Simulation summary

S-substituted tetragonal HfO$_{2}$ (P42/nmc) with S on 1.56% of the anion sites, Hf$_{32}$O$_{63}$S supercell, zero stress by r²SCAN+rVV10 (remark: not checked against measurements; the tetragonal cell is distorted, and is tetragonal only on average; the cell is held, and may deform if free) => mean optical permittivity 4.76
monoclinic zirconium dioxide, Ta–N complex (TaZr–NO), charge +1, spin 1/2, on the O site with 3 Zr at a mean 2.09 Å, about C1 symmetry, nucleus: Zr with 6 O at 2.06 to 2.25 Å and 1 N at 2.18 Å, 2.18 Å from the atom with the most spin by r²SCAN on HSE06 geometries (remark: not checked against measurements; this charge is never the stable one) => quadrupole coupling eQVzz/h of ⁹¹Zr -24.5 MHz
the first transition state in the aqueous cleavage of the Si-N bond of Si(OH)3-NH2 (a cluster model of silicon nitride) by NH3, 3 further explicit waters, etchant at 1 mol/L, associative path; at this point: Si-N forms by B3LYP-D4/C-PCM => Si-N distance (bond to the leaving group) 1.898 Å, magnitude of the imaginary frequency 85 cm-1, Si-N distance (forming bond) 2.595 Å, angle between the forming bond and the bond to the leaving group 172 degrees
single Co adatom on the Cu(111) surface alloy with 25 at.% Pd in the outermost layer by r²SCAN+rVV10 (remark: the added element's arrangement is assumed) => distance to the nearest Cu atom (at the easiest hop's saddle) 2.32 Å, height above the clean surface's outermost atom (at the easiest hop's saddle) 1.86 Å, Bader charge (at the easiest hop's saddle) 0.29 e, magnitude of its Hirshfeld spin moment (at the easiest hop's saddle) 2.26 μB
zinc-blende InP (F-43m), Ge on P's site, charge 0, spin 1/2, about C1 symmetry, nucleus: P with 4 In at 2.56 to 2.59 Å, 4.11 Å from the atom with the most spin by PBEsol on HSE06 geometries (remark: sensitive to the k-mesh; the isotropic part lacks core polarization; in a test radical the isotropic part was over 25% off the all-electron value) => isotropic ³¹P hyperfine coupling a 30.8 MHz, axial ³¹P hyperfine coupling b (A∥ = a + 2b) 21.6 MHz
a shorted capacitor of polar (Pca21) Hf0.5Zr0.5O2 (001) between Si-ended CoSi2(001) electrodes, 8 cation planes thick, ordered alloy, fluorite-type CoSi2 strained to fit the film, abrupt single-domain model, polarization counted from cubic fluorite, with 1/2 N added for each outermost cation at its top interface, polarized toward the top interface by PBEsol with a finer k-mesh on r²SCAN+rVV10 geometries (remark: not checked against measurements; the electrode is strained by up to 5.1%; includes any change in the interface's reconstruction) => energy change from the stoichiometric interface (relative to N2 at 0 K, uncorrected) -0.69 eV per N added
LiF(100), ligand transfer F* + TaCl5 → Cl* + TaFCl4, which hands Cl to a top Li atom (originally bonded to 5 F), 1.18 nm² cell by r²SCAN+rVV10 => zero-point correction to the adsorption energy before reaction 0 eV, zero-point correction to the reaction energy (from the separated reactants to the separated products) 0.00 eV
indium nitride, substitutional B impurity at the In site (BIn), charge +1, 1 unpaired electron, off-site B, no free-carrier scattering, 1×10²⁰ cm⁻³, direction-averaged by PBEsol (partly with r²SCAN force constants) + T-matrix and Boltzmann transport (remark: the same calculation in r2SCAN missed its lab check on dopants that give free carriers; the defect's scattering is probably a little low; leaves out scattering by the defect's spin or reorientation; from a small supercell, whose images affect the defect strongly; the host's gap nearly or wholly closes in this functional; sensitive to a small gap between the defect's levels) => lattice thermal conductivity at 300 K (with only the defect's force-constant change) 42.3 W/(m K)
the aqueous oxidation of the Al-As bond of Al(OH)2(H2O)-AsH2 (a cluster model of AlAs) by H2O2, 3 further explicit waters, etchant at 1 mol/L, multistep oxidation by ωB97M-V/SMD//B3LYP-D4 (remark: this method missed its lab check; includes the metal's uptake of water; the metal may hold too few waters) => electronic energy of the reactant complex relative to the separated reactants -73.9 kJ/mol, electronic energy of the first transition state relative to the separated reactants (Al-O forms) -51.9 kJ/mol, electronic energy of the first intermediate relative to the separated reactants (with the bond whole and a new group other than water on the metal) -61.7 kJ/mol, electronic energy of the second transition state relative to the separated reactants (2 H transfers) -34.2 kJ/mol, electronic energy of the second intermediate relative to the separated reactants (with the bond whole and a new group other than water on the metal) -59.3 kJ/mol, electronic energy of the third transition state relative to the separated reactants (As-O forms, Al-As breaks, O-O breaks and H transfer) -14.8 kJ/mol
amorphous In-Ga oxide (In:Ga = 3:1), O atom (bonded to 2 In and 2 Ga; 2.58 Å from the defect) at an O vacancy (charge 0; the missing O was bonded to 3 In and 1 Ga; nearest metals In at 1.8 Å, In at 2.0 Å, Ga at 2.1 Å, In at 2.7 Å and Ga at 3.7 Å) by DFT-r2SCAN (remark: such values missed their lab check; a learned potential made the glass; it may ionize in a larger cell) => quadrupole coupling C_Q of ¹⁷O 2.95 MHz, field-gradient asymmetry η 0.45
cation-codoped polar orthorhombic ZrO$_{2}$ containing Ba (6.25% of cation sites) and Ta (12.5% of cation sites), stress-free, Zr$_{26}$Ta$_{4}$Ba$_{2}$O$_{64}$ SQS supercell, one configuration by r²SCAN+rVV10 => mean Bader charge of Ta 3.03 e, mean Bader charge of Zr 2.68 e, mean Bader charge of Ba 1.53 e, mean Bader charge of O -1.33 e
anatase TiO2 (I41/amd), Cr on Ti's site, net spin 2 μB at charge +2 and 1 μB at charge +1 by r²SCAN + one-dimensional multiphonon theory with HSE06 coupling (remark: the same atoms are lower as another defect; the spin is unsure; other routes probably dominate; such values missed their lab check badly, and real capture can be far faster) => direct multiphonon capture cross-section at 300 K (electron capture at charge +2) 5.1e-19 cm²